Computed values

Task: estimate the r²SCAN+D3(BJ) result for As substituting for S (site 2 of 3) in Si2S3Se (Cm) (1 in 24) (remark: doubtful).
Answer: calculated largest energy gap near the Fermi level 1.358 eV

Q: What does GGA-PBEsol give for a (110)-oriented Ti4AgAl5 surface (P4/mmm) (6.0-Å-thick slab)?
A: The surface formation energy is 1.75 J/m².

Task: estimate the r²SCAN result for a (110)-oriented ordered Ta0.375Nb0.625 surface (P4/mmm) (4.6-Å-thick slab).
Answer: surface formation energy 2.32 J/m²

Task: estimate the GGA-PBEsol result for neutral V_Cd (site 2 of 3) in Cd3Ga2GeO8 (Cm) (28 atoms/cell).
Answer: total spin moment ms of the cell 2 μB and largest local magnetic moment (spin contribution) 0.569 μB

Task: estimate the HSE06 result for P_S in ordered CuBS0.5Se1.5 (C2) (1-in-4 replacement) (remark: doubtful: it includes the strain energy of another functional's geometry).
Answer: energy of substitution 1.17 eV

Q: What does GGA-PBEsol give for MgLa3Al2 (P4/mmm)?
A: The atomic volume is 27.5 Å^3/atom.

Q: What does PBEsol+DMFT give for Pt2CoRu5Al8 (I4/mmm)?
A: The max. long-lived d moment (PM state) is 0.185 μB, the max. d-shell μ_inst is 1.365 μB and the mass enhancement m*/m is 1.169.

Task: estimate the GGA-PBEsol result for the (110) surface of Sr3Cu2In4 (C2/m) (8.6 Å film) (remark: doubtful: the cells may differ in a second way, such as a distortion that only some of them made, so their differences needn't come from the stated change).
Answer: density of states N(E) averaged over approximately EF ± 0.2 eV 0.778 states/eV per atom

Q: What does r²SCAN give for neutral B_i in GaB2P2Sb (P3m1) (24 atoms/cell)?
A: The largest host-atom relaxation distance is 0.770 Å.

Q: What does GGA-PBEsol give for Ta3NbV (C2/m)?
A: The ΔHf is 0.04 eV atom⁻¹.

Task: estimate the LDA result for Fe2Co3PdPt (Cm).
Answer: net magnetization 1.56 μB/atom

Task: estimate the HSEsol result for La5Zn3 (P4/mmm).
Answer: density of states N(E) averaged over approximately EF ± 0.4 eV 0.835 states/eV per atom

Task: estimate the GGA-PBEsol result for In substituting for Ti (12-fold site) in Ti5Se4 (I4/m) (1 in 15).
Answer: density of states N(E) averaged over approximately EF ± 0.4 eV 0.673 states/eV per atom

Q: What does LDA give for a (100)-oriented m-HfO2 surface (5.0-Å-thick slab)?
A: The ionisation energy is 7.66 eV.

Task: estimate the GGA-PBEsol result for Ta_Ti in TiNiGe (P4/nmm) (1-in-8 replacement).
Answer: density of states N(E) averaged over approximately EF ± 0.4 eV 0.584 states/eV per atom

Q: What does PET-OMat-S (machine-learned potential) give for a (010)-oriented ScBi2S4Cl surface (C2/m) (3.9-Å-thick slab)?
A: The surface formation energy is 0.22 J/m².

Q: What does BEEF-vdW give for Ta_Ge in A15 Nb3Ge (Pm-3n) (1-in-8 replacement)?
A: The density of states N(E) averaged over approximately EF ± 0.4 eV is 0.981 states/eV per atom.

Task: estimate the HSE06 result for Co6PdNi (P3m1) (remark: doubtful: it includes the strain energy of another functional's geometry).
Answer: ΔHf -0.03 eV atom⁻¹

Q: What does r²SCAN+rVV10 give for a (11-20)-oriented MgHf2Ni4Al surface (P-3m1) (10.3-Å-thick slab)?
A: The workfunction is 4.33 eV.

Q: What does GGA-PBEsol give for neutral V_Rh in ScRhGa5 (P4/mmm) (28-atom supercell, referenced to the pure elements)?
A: The E_form is 2.16 eV.

Task: estimate the HISS+SOC result for a thin film exposing the (100) face of LaPtAuSi2 (around 11 Å in thickness, indices relative to the ordered structure's axes, outermost Au exchanged for Cu).
Answer: density of states N(E) averaged over approximately EF ± 0.2 eV 0.327 states/eV per atom

Task: estimate the r²SCAN+SOC result for a (10-10)-oriented Nb2ZnAl3 surface (P63/mmc) (13.3-Å-thick slab).
Answer: workfunction 4.21 eV

Q: What does r²SCAN give for L12 TiCo3 (Pm-3m) (remark: doubtful)?
A: The density of states N(E) averaged over approximately EF ± 0.4 eV is 0.754 states/eV per atom, the spin polarization P close to the Fermi level is -87.88 % and the largest local magnetic moment (spin contribution) is 1.310 μB.

Q: What does r²SCAN+D4 give for a (11-20)-oriented GaAl2B2As5 surface (R3m) (3.8-Å-thick slab)?
A: The ionisation energy is 5.64 eV.

Task: estimate the r²SCAN+rVV10 result for an isolated sheet of CaPb2O2Cl2 (C2/m) (layer count 2).
Answer: electron affinity 3.16 eV

Q: What does HSE06+D3 give for ordered Hf0.5Zr0.5S1.5Se0.5 (C2/m)?
A: The calculated energy gap is 1.47 eV.

Q: What does r²SCAN give for neutral V_Nb in NbMo4Pt2Cu (P-4m2) (32-atom supercell, referenced to the pure elements)?
A: The E_form is 3.26 eV.

Q: What does HSEsol give for HfFe2Al (Immm) (remark: doubtful: the run may have ended in a false, metastable or unconverged electronic or spin state)?
A: The net magnetization is 0.25 μB/atom.

Q: What does PET-OMat-S+D3(BJ) (machine-learned potential) give for In7GaGeP7 (P1) (two dopants in close proximity)?
A: The pair association energy (negative favors association) is -0.226 eV.

Task: estimate the HSE06 result for a (11-20) film of PtNiO2 (about 7 Å thick (on the ordered crystal's own axes), with Co for the outermost Ni) (remark: doubtful).
Answer: workfunction 4.85 eV

Q: What does PET-OMat-S (machine-learned potential) give for La3RuTe (C2/m)?
A: The atomic volume is 30.6 Å^3/atom.

Task: estimate the GGA-PBEsol result for P_N in Fe7InN2 (Fm-3m) (1-in-8 replacement).
Answer: density of states N(E) averaged over approximately EF ± 0.4 eV 1.075 states/eV per atom, spin polarization P close to the Fermi level -38.05 %, total spin moment ms of the cell 55.38 μB and largest local magnetic moment (spin contribution) 2.918 μB